* interstitial H in amorphous In-Ga-Zn oxide (In:Ga:Zn = 1:2:1), 171-atom sample no. 1, Fermi level at the conduction band minimum, against ½H2: DD-PBE0 (remark: a learned potential made the glass; not checked against measurements; includes a lasting rearrangement of the glass) formation energy at the most stable site (charge -1, as a hydroxyl beside two trapped electrons) -0.14 eV
* hydrogen interstitial in low-density a-InGaZnO₄ with a density of 5.24 g cm⁻³, 168-atom sample no. 7, Fermi level at the conduction band minimum, against ½H2: DFT (r2SCAN) (remark: a learned potential made the glass; not checked against measurements; includes a lasting rearrangement of the glass) formation energy at the most stable site (charge -1, as a hydroxyl beside two trapped electrons) -0.49 eV
* oxygen vacancy in amorphous In₂O₃, 180-atom sample no. 2, Fermi level at the conduction band minimum, against ½O2: DFT (r2SCAN) (remark: a learned potential made the glass; not checked against measurements; the neutral vacancy may ionise in a larger cell) formation energy at the most stable site (charge 0) 2.42 eV
* O vacancy in amorphous In–Ga–Zn–O with a cation ratio In:Ga:Zn of 1:3:6, 154-atom sample no. 6, Fermi level at the conduction band minimum, against ½O2: DFT (r2SCAN) (remark: a learned potential made the glass; not checked against measurements) formation energy at the most stable site (charge +2) 2.03 eV, formation energy at the most stable site (charge 0) 2.59 eV
* H interstitial in 3:1:2 (In:Ga:Zn) amorphous In-Ga-Zn oxide, 168-atom sample no. 6, Fermi level at the conduction band minimum, against ½H2: DD-PBE0 (remark: a learned potential made the glass; not checked against measurements; includes a lasting rearrangement of the glass) formation energy at the most stable site (charge -1, as a hydroxyl beside two trapped electrons) 0.58 eV
* O vacancy in amorphous In–Ga–Zn–O with a cation ratio In:Ga:Zn of 4:2:3, 168-atom sample no. 4, Fermi level at the conduction band minimum, against ½O2: hybrid DFT (HSE06) (remark: a learned potential made the glass; not checked against measurements) formation energy at the most stable site (charge +2) 1.90 eV, formation energy at the most stable site (charge 0) 2.52 eV
* hydrogen interstitial (H_i) in amorphous Ga-Zn oxide with Ga:Zn = 1:1, 162-atom sample no. 3, Fermi level at the conduction band minimum, against ½H2: DD-PBE0 (remark: a learned potential made the glass; not checked against measurements; includes a lasting rearrangement of the glass) formation energy at the most stable site (charge -1, as a hydroxyl beside two trapped electrons) -0.78 eV
* an O vacancy in amorphous In-Ga-Zn oxide (In:Ga:Zn = 4:1:1), 174-atom sample no. 5, Fermi level at the conduction band minimum, against ½O2: DFT (r2SCAN) (remark: a learned potential made the glass; not checked against measurements) formation energy at the most stable site (charge 0) 2.81 eV
* hydrogen interstitial (H_i) in amorphous In-Zn oxide with In:Zn = 5:1, 174-atom sample no. 2, Fermi level at the conduction band minimum, against ½H2: DFT (r2SCAN) (remark: a learned potential made the glass; not checked against measurements) formation energy at the most stable site (charge +1) -1.70 eV, formation energy at the most stable site (charge -1, counting only the hydride at -1) 1.29 eV
* O vacancy in amorphous In–Ga–Zn–O with a cation ratio In:Ga:Zn of 2:3:1, 174-atom sample no. 8, Fermi level at the conduction band minimum, against ½O2: HISS (remark: a learned potential made the glass; not checked against measurements; corrected for the glass's own relaxation) formation energy at the most stable site (charge +2) 3.09 eV
* H interstitial in 2:1:3 (In:Ga:Zn) amorphous In-Ga-Zn oxide, 162-atom sample no. 3, Fermi level at the conduction band minimum, against ½H2: hybrid DFT (HSE06) (remark: a learned potential made the glass; not checked against measurements) formation energy at the most stable site (charge +1) -1.02 eV, formation energy at the most stable site (charge -1, counting only the hydride at -1) 0.64 eV
* O vacancy in amorphous In–Ga–Zn–O with a cation ratio In:Ga:Zn of 1:1:2, 162-atom sample no. 8, Fermi level at the conduction band minimum, against ½O2: HISS (remark: a learned potential made the glass; not checked against measurements) formation energy at the most stable site (charge +2) 3.55 eV, formation energy at the most stable site (charge 0) 2.85 eV